Computed values

Formula  Space group  System  Method  Remark  Result
NbHf₄N₄  I4/m  -  r²SCAN  -  elastic constant C33 499.5 GPa; elastic constant C44 133.6 GPa; Poisson's ratio (Hill average) 0.249; longitudinal speed of sound in a polycrystal 6.012 km/s; transverse speed of sound in a polycrystal 3.476 km/s; elastic Debye temperature 494.1 K
Sn3GeSe4  P2/c  -  r²SCAN-L  -  energy of formation -0.35 eV per atom
Hg₄SSe₂Te  R3m  ε_biax = -0.75% in the (101̄0) plane  N12  -  volume 29.8 Å³ per atom
C4H12Br4CuN2  C2/c  at 9 GPa  r²SCAN+D3(BJ)  without LO-TO splitting  top optical phonon 3263 cm⁻¹
Cu₂CeSi₂  I4/mmm  at 4 GPa  r²SCAN  -  lowest optical phonon at the zone centre (negative if imaginary) 94.60 cm⁻¹
PdMoTiTa  P4mm  sheared by +3% between the [100] and [001] axes  r²SCAN  -  mean distance to the nearest neighbour 2.707 Å; shortest distance from Mo to its first shell of neighbours 2.691 Å; longest distance from Mo to its first shell of neighbours 3.224 Å
Au₂Co₇  P3̄1m  -  r²SCAN  -  density of states within about 0.2 eV of the Fermi level 0.765 states/eV per atom; spin polarisation near the Fermi level -65.95 %; largest spin moment on one atom 2.103 μB
Hg₅MgS₂Te₄  P3m1  ε_biax = -1.2% in the (0001) plane  PBEsol  -  volume 30.8 Å³ per atom
Sn₂TiO₆  P3̄1m  same cell size and shape as ZrSn₂O₆  PBEsol  -  elastic constant C33 197.0 GPa; elastic constant C44 108.8 GPa; Poisson's ratio (Hill average) 0.236; longitudinal speed of sound in a polycrystal 6.723 km/s; transverse speed of sound in a polycrystal 3.950 km/s; elastic Debye temperature 565.6 K
Ca₂Cs₄Cl₄IBr₃  Amm2  under uniaxial strain of +1% in the [010] direction  LDA  doubtful  hole mass (harmonic mean over directions) 1.661 m_e
platinum pernitride  Pa3̄  ε_biax = -0.5% in the (111) plane  N12  -  volume 9.1 Å³ per atom
B2 RuV  -  at 4 GPa  HSE06  -  density of states within about 0.2 eV of the Fermi level 1.169 states/eV per atom; mean Fermi velocity 4.042 10⁵ m/s
Bi₃RbCs  Fmmm  same cell size and shape as CsKBi₃  MVS  -  density of states within about 0.2 eV of the Fermi level 0.131 states/eV per atom
Cr₂FeSrO₈  P3̄m1  under uniaxial strain of +1% in the [112̄0] direction  r²SCAN  -  net moment 0.33 μB per atom
Co₃NaO₂F₆  P2₁/c  -  PBE+U  -  largest spin moment on one atom 3.140 μB
ZnFe  P4/mmm  -  vdW-DF-cx  -  net moment 1.14 μB per atom